DFT results

Within PBEsol+D3(BJ), CdIn2O6Sn (P-6m2, hexagonal) is found to have a density of states within about 0.2 eV of the Fermi level of 0.092 states/eV per atom.
Within LDA, CN2Zr3 (Immm, orthorhombic) (+3.6% shear, axes [001] and [010]) is found to have a density of states within about 0.2 eV of the Fermi level of 0.289 states/eV per atom.
Within LDA, Ti2MoS2Se4 (P3m1) is found to have a density of states within about 0.2 eV of the Fermi level of 0.320 states/eV per atom.
Within LDA, RuNiCo2 (P4/mmm) is found to have a density of states within about 0.2 eV of the Fermi level of 1.472 states/eV per atom, a mean Fermi velocity of 2.714 10⁵ m/s, a spin polarisation near the Fermi level of 3.72 % and a largest spin moment on one atom of 1.206 μB.
Within r²SCAN, Ge4Si3C (Cm) (-3.6% biaxial strain in the (001) plane) is found to have a density of states within about 0.2 eV of the Fermi level of 0.086 states/eV per atom and a mean in-plane stress, positive in tension of -7.630 GPa.
Within r²SCAN, Ag3BiIn3Sb (Pm, monoclinic) is found to have a density of states within about 0.2 eV of the Fermi level of 0.406 states/eV per atom.
Y2PTe2O (P-3m1) was studied in GGA-PBE, where its density of states within about 0.2 eV of the Fermi level equals 0.574 states/eV per atom.
Within SCAN, AlAsGaN (Pmm2, orthorhombic) (+5.4% shear, axes [001] and [100]) is found to have a density of states within about 0.2 eV of the Fermi level of 0.143 states/eV per atom.
Within optB88-vdW, InAlNSb (Pm) is found to have a density of states within about 0.2 eV of the Fermi level of 0.288 states/eV per atom.
Within GGA-PBEsol, GeIrPtSi (Pm, monoclinic) (same cell size and shape as PtNiGeSi) is found to have a density of states within about 0.2 eV of the Fermi level of 0.165 states/eV per atom.
beta-Sn was studied in PBEsol+SOC, where its density of states within about 0.2 eV of the Fermi level equals 0.498 states/eV per atom and its mean Fermi velocity equals 12.07 10⁵ m/s.
Within r²SCAN, a sheet of TiSTe (+2% uniaxial strain along a shortest lattice vector) (remark: doubtful) is found to have a density of states within about 0.2 eV of the Fermi level of 0.250 states/eV per atom.
Within GGA-PBEsol, CaCrO6Y2 (R-3, rhombohedral) (biaxial ε∥ = -2%, (0001) plane) is found to have a density of states within about 0.2 eV of the Fermi level of 0.559 states/eV per atom, a spin polarisation near the Fermi level of 100 %, a largest spin moment on one atom of 1.848 μB, an energy relative to the unstrained cell of 11.65 meV/atom and a mean in-plane stress, positive in tension of -7.439 GPa.
GePtSiTi (Pmn21, orthorhombic) (uniaxially strained by +3% along [100], zero transverse strain) was studied in SCAN (remark: doubtful: the average over energy may be far from the value at the Fermi level itself, and can even change the other way), where its density of states within about 0.2 eV of the Fermi level equals 0.347 states/eV per atom.
NbSi4Ti3 (Pmmm, orthorhombic) (biaxial ε∥ = +1.5%, (001) plane) was studied in GGA-PBEsol, where its density of states within about 0.2 eV of the Fermi level equals 0.616 states/eV per atom, its energy relative to the unstrained cell equals 3.067 meV/atom and its mean in-plane stress, positive in tension equals 2.312 GPa.
Within GGA-PBE, AsCrSY (P4/nmm, tetragonal) is found to have a density of states within about 0.2 eV of the Fermi level of 0.250 states/eV per atom and a largest spin moment on one atom of 2.905 μB.